CsK2InCl6 (R3), substitutional Na impurity at the K site (site 2 of 2), site fraction 1/6 by HSE06 → lattice constant a 7.719 Å, cell parameter along the c axis 20.04 Å, average nearest-neighbor distance at the 6-coordinate dopant site 2.976 Å, volumetric strain based on volume per atom -2.269 %
Pt3ZrTeSe7 (P3m1) by mBEEF (remark: doubtful: the average over energy may be far from the value at the Fermi level itself, and can even change the other way) → density of states N(E) averaged over approximately EF ± 0.4 eV 0.188 states/eV per atom
RbUAuSe3(110) (Cmcm), film thickness 4.0 Å by PBEsol → largest on-site spin moment 1.973 μ_B
FeB-type titanium monosilicide(110) (Pnma), film thickness 6.3 Å by PBEsol → surface energy γ 2.1 J/m2